Computed values

Q: What does PBE give for the (010) surface plane of Co2PAs (Pmn2_1, no. 31) (thickness t = 5.2 Å)?
A: The electronic density of states near the Fermi level (within about 0.2 eV) is 0.994 states/eV per atom.

Q: What does PBE give for the (111) surface plane of Sn (Fm-3m, no. 225) (thickness t = 13.9 Å)?
A: The ⟨dNN⟩ is 3.274 Å, the film thickness measured between the outermost atomic centers is 10.77 Å and the smallest interatomic separation is 3.241 Å.

Task: estimate the PET-OMat-S (machine-learned potential) result for Hf replacing Zr in C15b Ni5Zr (site fraction 1/4).
Answer: substitution energy E_sub -0.14 eV

Q: What does PET-MAD-S 1.6+D3(BJ) (machine-learned potential) give for GaAlSb2 (P-4m2, no. 115)?
A: The mixing enthalpy with respect to F-43m AlSb and F-43m GaSb is 5.776 meV per atom.

Task: estimate the MACE-MPA-0 (machine-learned potential) result for the (001) surface plane of Al2CuMg (Cmcm, no. 63) (thickness t = 10.7 Å).
Answer: γ_surf 1.17 J/m2

Task: estimate the LDA result for a (111) surface slab of Au3Li (thickness ≈ 9 Å) (remark: doubtful).
Answer: electronic density of states near the Fermi level (within about 0.2 eV) 0.301 states/eV per atom

Task: estimate the PET-MAD-S 1.6+D3(BJ) (machine-learned potential) result for the (11-20) surface of InGaAsSb (R3m) (8.8 Å film).
Answer: γ_surf 0.68 J/m2

Q: What does PBE+D3(BJ) give for a two-dimensional structure of MoW2S3Se3 (Cm, no. 8) (2-layer stack)?
A: The cleaving energy is 0.57 J/m2.